Computed values

formula, space group, system, method, remark, formation energy [eV/atom], experiment
Sn₃C₅, P-43m, -, r2SCAN meta-GGA, doubtful: it includes the strain energy of another functional's geometry, 1.2, -
Nb₃CoNi₇, Cm, -, r2SCAN meta-GGA, doubtful: it includes the strain energy of another functional's geometry, -0.2, -
cubic CdSe, F-43m, -, PBE+D3(BJ), doubtful: it includes the strain energy of another functional's geometry, -0.5, "CdSe (α, P63mc): formation enthalpy = -142.6 kJ/mol (298.15 K, Knudsen/torsion effusion)"
Al₅GaN₆, P31m, -, r2SCAN meta-GGA, -, -1.5, -
Al₄BAs₄Sb, Cm, -, PET-MAD-S 1.6 (machine-learned potential), -, -0.3, -
CsNiCl₃, P6₃/mmc, -, DFT-LDA, doubtful: it includes the strain energy of another functional's geometry, -1.4, -
Janus PtSSe, P3m1, "sheet, 1 layer", DFT (PBEsol), doubtful: it includes the strain energy of another functional's geometry, -0.4, -
Bi₄Sb₂TeS₈, -, 2D sheet, DFT (PBEsol), -, -0.3, -
AuTlGa, Imma, -, LAK, doubtful: it includes the strain energy of another functional's geometry, 0.1, -
Na₄SiGeO₆, Cm, -, DFT (PBEsol), -, -2.1, -
Sn₃SiGe₅C₉, P31m, -, TPSS, doubtful: it includes the strain energy of another functional's geometry, 0.4, -
Al₃InP₂AsSb, Pmm2, -, DFT (PBE), -, -0.4, -
NiAl₅, C2/m, -, DFT (PBEsol), -, -0.1, -
SiSeS, I2₁2₁2₁, -, PBE+D3, doubtful: it includes the strain energy of another functional's geometry, -0.6, -
TiSn₃S₄Te₂Se₂, C2/m, -, DFT (PBEsol), -, -0.5, -
BiSbSn2O7, Imma, -, revPBE+D3(BJ), doubtful: it includes the strain energy of another functional's geometry, -1.4, -